DFT results

Cs₄MgP₂ in R-3m
functional: PET-OMAD-S+D3(BJ) (machine-learned potential)
average volume per atom: 41.0 Å³/atom

YPdNiIn in F-43m
functional: HSE06
remark: doubtful: it includes the strain energy of another functional's geometry
enthalpy of formation: -0.69 eV per atom

Mo₂Rh₃Co₃ in P-6m2, Au at the Co position (AuCo), substitution level 1/9
functional: r²SCAN
mean density of states in a window of roughly ±0.4 eV centred on EF: 0.694 states/eV per atom
spin polarisation in the vicinity of the Fermi level: 3.24 %
total magnetic moment per cell: 10.79 μB
maximum site-projected spin moment: 1.691 μB

Ti₂Pt₂SSe₇ in P3m1, neutral Pt vacancy (VPt) (site 2 of 2), 36-atom supercell
functional: HSE06+D3(BJ)
remark: doubtful: the average over energy may be far from the value at the Fermi level itself, and can even change the other way
mean density of states in a window of roughly ±0.4 eV centred on EF: 0.153 states/eV per atom

Gd₂Co₂B₃C in P1
functional: PBEsol
mean density of states in a window of roughly ±0.4 eV centred on EF: 0.584 states/eV per atom
spin polarisation in the vicinity of the Fermi level: -1.55 %
maximum site-projected spin moment: 6.937 μB
GdCoC₂–GdCoB₂ mixing energy (Cc endmembers as reference): 6.987 meV per atom

Y₂Pt₉Sb in P4/mmm, Ti at the Y position (TiY), substitution level 1/4
functional: TM
mean density of states in a window of roughly ±0.4 eV centred on EF: 0.467 states/eV per atom

Cs₂ZrO₃ in Cmcm, neutral O vacancy (VO) (3-fold site), 36-atom supercell
functional: r²SCAN
avg. 1NN radial relaxation around the defect (+ outward, − inward): 0.186 Å
maximum change in position of a host atom: 0.186 Å

Ti₂NiAl₃, (10-10) film, about 9 Å thick, orientation given in the ordered crystal's axes, with copper in place of the outermost aluminum
functional: r²SCAN
remark: doubtful
vacuum work function: 3.83 eV

CuAlGe in F-43m
functional: PET-MAD-S 1.6 (machine-learned potential)
enthalpy of formation: -0.06 eV per atom

In2Al2NAs3 in Amm2, neutral Al-on-As antisite (site 1 of 2), 32-atom cell
functional: HSE06
mean density of states in a window of roughly ±0.4 eV centred on EF: 0.123 states/eV per atom

(001) Rh₂AsSb surface in P2₁/c, t_film = 8.7 Å
functional: PBEsol
surface formation energy: 1.63 J m-2

Ti₂SiAsTe₂ in P-4m2, sheet, 2 layers thick
functional: LDA
mean density of states in a window of roughly ±0.2 eV centred on EF: 0.363 states/eV per atom

AgSnSiAs₃ in P1
functional: r²SCAN
enthalpy of formation: -0.04 eV per atom

(100) Ca₃HfZr₂N₆ surface in C2/m, t_film = 7.0 Å
functional: PBEsol
surface formation energy: 1.08 J m-2

Mg₂Zn₃Se₂Te₃ in R3m
functional: PBEsol
average volume per atom: 27.3 Å³/atom

GdNiO3 in Pnma, (100) surface, 5.5 Å film
functional: MACE-MPA-0 (machine-learned potential)
surface formation energy: 1.36 J m-2